Simulation summary

hydrolysis of the Si–O bond of Si(CH3)3-OSi(CH3)3 in aqueous solution, direct mechanism in pure water, no adduct, 3 extra explicit H2O; LC-ωPBE-D3(BJ)/SMD//B3LYP-D4 (remark: this method missed its lab check; the change with temperature is unreliable); log10 of the Eyring rate per bond in s⁻¹ (80 °C, in pure water) -13.0; log10 of the Eyring rate per bond in s⁻¹ (160 °C, in pure water) -10.1
Si-H bond cleavage in SiH(GeH3)F-H (SiGe cluster model) by aqueous HF2⁻, 3 extra explicit H2O, [etchant] = 1 M, associative pathway; ωB97M-V/C-PCM//B3LYP-D4 (remark: this method missed its lab check; the change with temperature is unreliable); log10 of the Eyring rate per bond in s⁻¹ (80 °C, 1 mol/L of etchant) 2.3
OH⁻ attack on Si(SiH3)3–F (molecular model of silicon after a halogen etch) in water with rupture of the Si–F bond, 6 extra explicit H2O, [etchant] = 1 M, associative pathway; r2SCAN-D4/SMD//B3LYP-D4 (remark: this method missed its lab check; the change with temperature is unreliable; rough, as its top isn't a saddle); log10 of the Eyring rate per bond in s⁻¹ (80 °C, 1 mol/L of etchant) 7.9
reaction of aqueous HF plus H3O⁺ that breaks the Ge–N bond in a Ge(OH)3-NH2 cluster representing the oxidized surface of germanium nitride, associative reaction path, 1 M etchant as a preformed complex, 3 added explicit waters; ωB97M-V/C-PCM//B3LYP-D4 (remark: this method missed its lab check; the change with temperature is unreliable); log10 of the Eyring rate per bond in s⁻¹ (80 °C, 1 mol/L of preassociated etchant) 4.3
aqueous cleavage of the Si-O bond of Si(CH(CH3)2)(OH)2-OSiH3 (a cluster model of a low-k film or a silane's monolayer) by water (helped by H3PO4), 3 extra explicit H2O, [etchant] = 1 M, associative pathway; ωB97M-V/C-PCM//B3LYP-D4 (remark: this method missed its lab check; the change with temperature is unreliable); log10 of the Eyring rate per bond in s⁻¹ (80 °C, 1 mol/L of etchant) -5.5; log10 of the Eyring rate per bond in s⁻¹ (160 °C, 1 mol/L of etchant) -4.2
aqueous oxidation of the Si-P bond of SiH2(OH)-PH2 (a cluster model of phosphorus-doped silicon) by H2O2, stepwise oxidation mechanism, 3 additional explicit waters, etchant concentration 1 mol/L; PBE0-D3(BJ)/SMD//B3LYP-D4 (remark: this method missed its lab check; the change with temperature is unreliable; leaves out a competing branch in which the oxidant splits); log10 of the Eyring rate per bond in s⁻¹ (80 °C, 1 mol/L of etchant) -1.6
aqueous cleavage of the Si-O bond of Si(OH)3-OH by OH⁻, 3 extra explicit H2O, [etchant] = 1 M, associative pathway; DLPNO-CCSD(T)/CBS//B3LYP-D4 plus ωB97M-V/SMD solvation (remark: this method missed its lab check; the change with temperature is unreliable); log10 of the Eyring rate per bond in s⁻¹ (80 °C, 1 mol/L of etchant) 4.8
aqueous cleavage of the Si-Si bond of SiH3-SiH3 (a cluster model of silicon) by water, direct mechanism in pure water, no adduct, 3 extra explicit H2O; DLPNO-CCSD(T)/CBS//B3LYP-D4 plus ωB97M-V/SMD solvation (remark: this method missed its lab check; the change with temperature is unreliable); log10 of the Eyring rate per bond in s⁻¹ (80 °C, in pure water) -10.4; log10 of the Eyring rate per bond in s⁻¹ (160 °C, in pure water) -7.4